amorphous InGaZnO4 of low density (4.75 g/cm³), Zn atom (with a share of the trapped electrons; neighbours O at 1.93, 2.00 and 2.00 Å; nearest metal In at 2.49 Å; 2.43 Å from the defect) at interstitial H (charge -1; as a hydroxyl; nearest metals Zn at 2.4 Å, In at 2.7 Å, In at 2.8 Å, Zn at 2.9 Å and In at 2.9 Å) by LAK on r2SCAN geometries (remark: such values missed their lab check; a learned potential made the glass; metals trap two of the electrons, and in HSE06 such forms are almost never as stable as charge +1; includes a lasting rearrangement of the glass) => quadrupole coupling C_Q of ⁶⁷Zn -17.0 MHz, field-gradient asymmetry η 0.39